Computed values

crystal & symmetry & case & functional & remark & result & experiment \\
\hline
Cu$_2$InAlO$_4$ & P$\bar{3}$m1, trigonal & neutral copper vacancy defect, 32-atom supercell, elemental reference states & DFT (PBE) & - & E$_{form}$ 1.1 eV & - \\
In$_8$Te$_4$Se$_3$S & - & two-dimensional structure & PET-OMat-S (machine-learned potential) & - & formation enthalpy -0.4 eV/atom & - \\
NbMoAs$_2$ & P$\bar{3}$m1, trigonal & neutral arsenic vacancy defect (site 2 of 2), 32-atom supercell, elemental reference states & DFT (PBEsol) & - & E$_{form}$ 3.4 eV & - \\
HfTa3Se7O & Pmm2 & - & r2SCAN meta-GGA & - & electronic DOS in a window of about ±0.4 eV centered on the Fermi energy 0.394 states/eV per atom & - \\
Pt$_4$O$_4$SeS$_3$ & P3m1, trigonal & two-dimensional structure, thickness 1 layer & r²SCAN+rVV10 & - & formation enthalpy -0.3 eV/atom & - \\
SiGe$_2$N$_4$ & P2$_1$/m, monoclinic & (010) facet, 4.5 Å slab & PBE0@PBE & - & IP 7.2 eV & - \\
NiMoP$_2$ & P6$_3$/mmc, hexagonal & (10$\bar{1}$0) facet, 11.6 Å slab & r2SCAN meta-GGA & - & electronic DOS in a window of about ±0.2 eV centered on the Fermi energy 0.416 states/eV per atom & - \\
CdZnSe2 & R3m & (11-20) surface, 8.4 Å film & DFT (PBE) & - & electron affinity 4.2 eV & - \\
CuAl2-type CrSb$_2$ & - & (101) facet, 10.8 Å slab & DFT-LDA & - & electronic DOS in a window of about ±0.2 eV centered on the Fermi energy 0.873 states/eV per atom; spin polarization P close to the Fermi level 29.08 %; highest spin magnetic moment among all atomic sites 2.724 μ_B & - \\
Cu$_2$MnSn & Ama2, orthorhombic & (100) facet, 4.3 Å slab & DFT (PBEsol) & not the ground state & mean NN distance 2.576 angstrom; geometric slab thickness excluding atomic radii 2.738 angstrom; smallest interatomic separation 2.503 angstrom & - \\
hcp Ni & P6$_3$/mmc, hexagonal & (10$\bar{1}$0) facet, 4.3 Å slab & CHGNet 0.3.0 (machine-learned potential) & - & surface formation energy 1.9 J/m2 & Ni (Fm-3m): mean surface energy = 1.94 J/m² (at melting point, in vacuum, zero creep) \\
C & R$\bar{3}$m, rhombohedral & two-dimensional structure, 2-layer stack & DFT-LDA & - & cleavage energy E$_{cl}$ 0.2 J/m2 & - \\
fluorite-type CoSi$_2$ & - & (111) facet, 12.3 Å slab & DFT-LDA & doubtful: it includes the strain energy of another functional's geometry & surface formation energy 1.8 J/m2 & - \\
Ga$_2$ScInO$_6$ & R3, rhombohedral & - & DFT (PBEsol) & doubtful & hole effective mass (harmonic mean over directions) 1.895 m₀ & - \\
Sc$_2$ZrAs$_2$Se$_2$ & Pmmm, orthorhombic & substitutional sulfur on the selenium site (next to 2 Sc and 2 Zr), 1/8 substitution & r2SCAN meta-GGA & doubtful: it includes the strain energy of another functional's geometry & substitution energy -0.3 eV & - \\
MoGeSi & I4mm, tetragonal & (110) facet, 11.6 Å slab & optB88-vdW & doubtful: it includes the strain energy of another functional's geometry & surface formation energy 2.0 J/m2 & - \\
HfSnS$_4$ & Imma, orthorhombic & (110) facet, 7.7 Å slab & rev-vdW-DF2 & doubtful: it includes the strain energy of another functional's geometry & surface formation energy 0.6 J/m2 & - \\
HgZnTeSe & P3m1, trigonal & - & PET-OMAD-S+D3(BJ) (machine-learned potential) & - & c$_{44}$ 13.13 GPa; Poisson's ratio ν$_H$ in the Hill approximation 0.396; speed of sound (longitudinal, polycrystalline) 3.043 km/s; aggregate shear-wave velocity V$_S$ 1.265 km/s; Θ$_D$ (elastic) 141.6 K & - \\
NaCl-type BaSe & - & - & SevenNet-l3i5 (machine-learned potential) & - & formation enthalpy -2.1 eV/atom & formation enthalpy = -89 kcal/mol (298.15 K) \\
Pb$_4$HfZrSn$_2$O$_{12}$ & Amm2, orthorhombic & - & DFT (PBE) & - & average distance between Hf and its 6 nearest neighbours 2.092 angstrom & - \\
BiSbS$_3$ & Cm, monoclinic & two-dimensional structure, thickness 1 layer & r²SCAN+D3(BJ) & - & cleavage energy E$_{cl}$ 0.3 J/m2 & - \\
Ag$_2$InGaTe$_4$ & I$\bar{4}$, tetragonal & substitutional titanium on the gallium site, 1/5 substitution & r²SCAN+D3(BJ) & doubtful: it includes the strain energy of another functional's geometry & substitution energy -0.2 eV & - \\
Ag$_3$Sb & Pmmn, orthorhombic & (100) facet, 9.8 Å slab & r²SCAN+D4 & doubtful: it includes the strain energy of another functional's geometry & surface formation energy 0.8 J/m2 & - \\
CuZnS$_2$ & Pmc2$_1$, orthorhombic & - & DFT (PBE) & - & electronic DOS in a window of about ±0.2 eV centered on the Fermi energy 0.670 states/eV per atom & - \\